Computed values

Zn$_{4}$STe$_{3}$ (Pmm2, #25)
functional: DFT (r2SCAN)
relative permittivity ε$_{r}$ (electronic contribution, averaged over directions): 7.372
n$_{avg}$ (long-wavelength limit, mean over directions): 2.715